Calculated properties

LC-ωPBE predicts that SrAuS2 (space group C2/m, no. 12) has a calculated minimum direct energy gap of 6.245 eV.
HSE06 gives Ta3CrAl2C2 (space group P3m1) (+3% biaxial strain in the (0001) plane, other dimensions held) a density of states within about 0.2 eV of the Fermi energy of 0.304 states/eV per atom, a strain energy per atom of 34.87 meV atom⁻¹ and an average in-plane stress (tensile positive) of 12.61 GPa.
HISS predicts that Mo4TiSTe9 (space group Cm, no. 8) has a density of states within about 0.4 eV of the Fermi energy of 0.177 states/eV per atom.
optPBE-vdW gives CoPt4Ni3 (space group I4/mmm, no. 139) (pressure: 1.5 GPa) a density of states within about 0.2 eV of the Fermi energy of 1.408 states/eV per atom, a spin polarisation of the electronic states near the Fermi level of -55.26 % and a max. atomic spin moment ms of 1.845 Bohr magnetons.